Computed values

With DFT-r2SCAN, we obtain for self-trapped holes (a peroxide at charge +2) in amorphous In-Ga-Zn oxide (In:Ga:Zn = 1:1:2) (remark: a learned potential made the glass; not checked against measurements, and a related check on crystals missed) a s.d. across sites at the valence band maximum of the transition energy level ε(+2/0), with the VBM as the energy zero of 0.13 eV.